Calculated properties

DFT (PBEsol) run on Pb2HgSnSe2S2 (space group Pm) finished: density = 7.803 g/cc, mean NN distance = 2.789 Å, cell length a = 7.168 Å, length of lattice vector b = 4.171 Å, c-axis lattice parameter = 20.41 Å, conventional unit-cell parameter β = 90.07 deg
HSE03 run on Zr2HfSn2Se10 (space group P3m1) finished: calculated direct band gap = 1.443 eV
DFT (PBEsol) run on Zn2Al2N2SO (space group Pm), on the lattice of Zn2Ga2N2SO finished: mean NN distance = 1.945 Å, avg. NN distance at the Al site (3 neighbors) = 1.881 Å
DFT (PBEsol) run on BaCaCuZn4Ge3 (space group P-4m2), +1.5% (001) biaxial strain finished: density of electronic states g(E) within roughly 0.4 eV on either side of the Fermi level = 0.335 states/eV per atom, strain energy Es = 2.500 meV per atom, mean in-plane stress (negative in compression) = 1.343 GPa
DFT (r2SCAN) run on Nb2CoZn (space group P4/mmm) finished: density of electronic states g(E) within roughly 0.2 eV on either side of the Fermi level = 0.766 states/eV per atom, mean Fermi velocity ⟨vF⟩ = 3.237 10⁵ m/s
r²SCAN+D3(BJ) run on ordered TiS1.5Se0.5 (space group Pm) finished: volume per atom = 20 A^3/atom
DFT (PBEsol) run on Sc3As2Te (space group P-3m1) finished: bulk modulus B = 84 GPa
r²SCAN+rVV10 run on Nb3TeCl7 (space group P3m1) (remark: doubtful: it includes the strain energy of another functional's geometry) finished: formation energy per atom = -1.5 eV per atom
PBEsol+DMFT run on Mn2RuIn (space group F-43m) finished: largest local d moment surviving at long times in the paramagnet = 3.475 Bohr magnetons, highest instantaneous on-site magnetic moment of the d electrons = 3.662 Bohr magnetons
WC run on Ta5Ag3 (space group C2/m) finished: calculated band gap = 0.0 eV
BEEF-vdW run on Fe5Hg (space group Cmmm) finished: net spin moment = 2.1 Bohr magnetons per atom
rMS-RPBEl run on RuGaO4 (space group P21/c) (remark: doubtful: it includes the strain energy of another functional's geometry) finished: formation energy per atom = -1.1 eV per atom